DFT results

Q: What does ωB97M-V//ωB97X-D3(BJ) give for the gas-phase dissociative electron attachment e⁻ + OsO2Cl2 → OsOCl2 + O⁻ (remark: not checked against measurements)?
A: The thermochemical threshold energy at 0 K is 3.01 eV.

Task: estimate the CCSD(T)//ωB97X-D3(BJ) result for the gas-phase dissociative ionization e⁻ + SnCl3(NH2) → SnCl2(NH2)⁺ + Cl + 2 e⁻ (remark: not checked against measurements).
Answer: thermochemical threshold energy at 0 K 11.62 eV

Task: estimate the PBE0-D3(BJ)//ωB97X-D3(BJ) result for the gas-phase dissociative ionization e⁻ + WF → W + F⁺ + 2 e⁻ (remark: not checked against measurements; a ground state's spin is unsure).
Answer: thermochemical threshold energy at 0 K 22.68 eV

Q: What does CCSD(T)//ωB97X-D3(BJ) give for the gas-phase dissociative electron attachment e⁻ + GaH3(NMe3) → GaH2(NMe3) + H⁻ (remark: not checked against measurements)?
A: The thermochemical threshold energy at 0 K is 2.87 eV.

Task: estimate the r²SCAN-D4//ωB97X-D3(BJ) result for dissociative attachment of an electron to an isolated Zn(NH2) molecule yielding NH2⁻ and atomic Zn (remark: not checked against measurements).
Answer: thermochemical threshold energy at 0 K 0.60 eV

Task: estimate the ωB97M-V//ωB97X-D3(BJ) result for the gas-phase dissociative ionization e⁻ + ZrCl2(OiPr) → ZrCl2 + OiPr⁺ (rearranged) + 2 e⁻ (remark: not checked against measurements).
Answer: thermochemical threshold energy at 0 K 10.90 eV

Q: What does ωB97M-V//ωB97X-D3(BJ) give for the gas-phase dissociative ionization e⁻ + Si(O)MeF → SiMeF⁺ + O + 2 e⁻ (remark: not checked against measurements)?
A: The thermochemical threshold energy at 0 K is 14.92 eV.

Task: estimate the ωB97M-V//ωB97X-D3(BJ) result for the ionizing collision of an electron with a free WFCl4 molecule producing WFCl3 + Cl⁺ + 2e (remark: not checked against measurements).
Answer: thermochemical threshold energy at 0 K 15.94 eV

Task: estimate the r²SCAN-D4//ωB97X-D3(BJ) result for the PbF⁻ + F dissociation channel of electron attachment to an isolated PbF2 molecule (remark: not checked against measurements).
Answer: thermochemical threshold energy at 0 K 3.42 eV

Q: What does B2GP-PLYP-D3(BJ)//ωB97X-D3(BJ) give for the gas-phase dissociative electron attachment e⁻ + CH3CF=CH2 → CH2=CF + CH3⁻ (parent molecule: 2-fluoropropene) (remark: not checked against measurements)?
A: The thermochemical threshold energy at 0 K is 4.53 eV.

Task: estimate the PBE0-D3(BJ)//ωB97X-D3(BJ) result for the gas-phase ion-pair formation e⁻ + TiMeCl → TiCl⁺ + CH3⁻ + e⁻ (remark: not checked against measurements).
Answer: thermochemical threshold energy at 0 K 9.78 eV

Q: What does PBE0-D3(BJ)//ωB97X-D3(BJ) give for the gas-phase dissociative ionization e⁻ + 4-MeOC6H4NH2 → C6H6N (SMILES Nc1cc[c]cc1) + OCH3⁺ (rearranged) + 2 e⁻ (parent molecule: 4-methoxyaniline)?
A: The thermochemical threshold energy at 0 K is 11.51 eV.